| Crystal | Space group | Theory | Remark | Energy relative to the composition-weighted average of Ba3PbO5 and Sr3PbO5 in their P-43m forms [meV/atom] |
|---|---|---|---|---|
| BaSr2PbO5 | #111 | rSCAN | doubtful: it includes the strain energy of another functional's geometry | 4.842 |